| Formula | Space group | System | Method | Remark | Result | experiment |
|---|---|---|---|---|---|---|
| Ba2Sr3(BO3)3Br | C2221 | - | r2SCAN | - | ΔHf -3.03 eV atom⁻¹ | - |
| Ni2Mn3O8 | C2/m | - | r2SCAN | - | ΔHf -1.76 eV atom⁻¹ | - |
| Fe2Ga2Ge3 | P-4m2, tetragonal | - | r2SCAN | - | V/N 17.9 A^3/atom | - |
| Li2NiN | P6/mmm, hexagonal | double counting: fixed, bands: r2scan, kelvin: 600 | r2SCAN+DMFT at 600 K with a fixed double counting, paramagnetic | - | charge gap of the paramagnetic DMFT solution 0.0 eV; largest PM-state long-lived site magnetic moment along one axis calculated with DMFT 0.21 Bohr magnetons; maximum root-mean-square z component of the instantaneous local moment in DMFT 1.07 Bohr magnetons | - |
| Hf3WN6 | Pmn2_1, orthorhombic | - | r2SCAN | - | mass density 12.64 g/cm³; decomposition energy (negative if stable) 157 meV atom⁻¹; cohesive energy (E_coh) 6.90 eV atom⁻¹; D(EF) 0.06 per eV per atom | - |
| CmPS3 | P2_12_12_1, orthorhombic | - | r2SCAN+rVV10 | - | ΔHf -1.19 eV atom⁻¹ | - |
| stibnite (Sb2S3) | - | - | r2SCAN+rVV10 | - | magnetization M 0.00 Bohr magnetons per atom | - |
| VMn2C | Pnma, orthorhombic | (121)-oriented surface | r2SCAN | - | electron work function 4.21 eV | - |
| Ta | Pm-3n, cubic | no spin | r2SCAN | - | mass density 16.24 g/cm³; cohesive energy (E_coh) 7.94 eV atom⁻¹; D(EF) 0.479 per eV per atom | Ta (Im-3m): density 16.7 g/cm³; Ta (bcc, Im-3m): cohesive energy 781 kJ/mol (heat of atomization at 298 K) |
| CaAg4MgO4 | P-1 | - | r2SCAN | - | mass density 6.96 g/cm³; decomposition energy (negative if stable) 114 meV atom⁻¹; cohesive energy (E_coh) 3.89 eV atom⁻¹; D(EF) 0.12 per eV per atom | - |
| BiNi2TiO6 | P31c, trigonal | - | r2SCAN+U+rVV10 | - | mass density 6.93 g/cm³ | - |
| Nb8C | P21/m | - | r2SCAN | - | mass density 8.32 g/cm³; decomposition energy (negative if stable) 23 meV atom⁻¹; cohesive energy (E_coh) 6.74 eV atom⁻¹; D(EF) 1.03 per eV per atom | - |
| In3NbS6 | I-4m2, tetragonal | - | r2SCAN+rVV10 | - | V/N 23.1 A^3/atom | - |
| InTaS4 | P4_122, tetragonal | - | r2SCAN+rVV10 | - | V/N 23.8 A^3/atom | - |
| KMgAlIrO6 | P312, trigonal | - | HSE06 | - | theoretical band gap 1.98 eV | - |
| BaY2MnHPO2F2 | R3m, rhombohedral | (01-12)-oriented surface | r2SCAN | may be polar | γ_surf 0.71 J m-2 | - |
| Sr2Mg3S5 | C2/m, monoclinic | - | r2SCAN | - | mass density 3.09 g/cm³; decomposition energy (negative if stable) 68 meV atom⁻¹; cohesive energy (E_coh) 4.27 eV atom⁻¹ | - |
| BaSr5As3 | P-1, triclinic | - | r2SCAN | - | theoretical band gap 0.00 eV | - |
| Y2FeS5 | P21 | - | r2SCAN+rVV10 | - | V/N 18.9 A^3/atom | - |
| Sr3PbSe4 | Pm-3m | - | r2SCAN+rVV10 | - | bulk modulus 48 GPa | - |
| Cu5NbO4 | P2/c | - | r2SCAN | - | V/N 12.0 A^3/atom | - |
| Fe4Pt | R-3m, rhombohedral | double counting: fixed, bands: r2scan, kelvin: 600 | r2SCAN+DMFT at 600 K with a fixed double counting | - | magnetic-ion share of the DMFT DOS at the gap edge where that share is smaller (0 if gapless or if a wide band sets the gap) 0.00 % | - |
| Ni4GaAl2 | I4/mmm, tetragonal | - | r2SCAN | - | bulk modulus 182 GPa | - |
| CsCuZnF6 | Cm, monoclinic | - | r2SCAN+U | - | ΔHf -2.34 eV atom⁻¹ | - |